[DFT (r2SCAN)] 3C-silicon carbide, B-for-Si substitution (BSi), net spin 1 μB at charge 0 and 0 μB at charge -1 (remark: from an extrapolated curve; such values missed their lab check): relaxation energy in charge state 0, from the equilibrium geometry of charge state -1 = 0.54 eV, HR factor, q = 0, starting at the q = -1 geometry = 13